Calculated properties

crystal  symmetry  functional  result
Ca3RuCu2  Pmmm, orthorhombic  DFT (r2SCAN)  volume per atom 24 Å³ per atom
(101) Ti2V3H surface  I-4m2, tetragonal  DFT (r2SCAN)  E_surf 2.1 J/m2
Pt2ScInTe5  C2/m, monoclinic  PET-MAD, harmonic, on a structure that the potential relaxed and DFT didn't  lowest Γ-point optical phonon frequency from a machine-learned potential (negative if imaginary) 21 cm⁻¹; ω_max(Γ) (MLIP, no LO-TO splitting) 233 cm⁻¹; lowest cell-doubling zone-boundary phonon frequency (MLIP, imaginary modes shown as negative) 12 cm⁻¹; wavenumber of the largest imaginary mode from a machine-learned force field (written as negative, 0 if absent) 0 cm⁻¹; highest phonon wavenumber calculated with a machine-learning force field 233 cm⁻¹; first moment of the normalised phonon DOS from a machine-learned potential 113 cm⁻¹
(331) CdGa6GeAs8 surface  F-43m, cubic  DFT (r2SCAN)  E_surf 0.7 J/m2